{"compound": "V2Ru", "space_group": "No. 164", "method": "r²SCAN", "bulk resistivity at room temperature [μΩ·cm]": 12.9}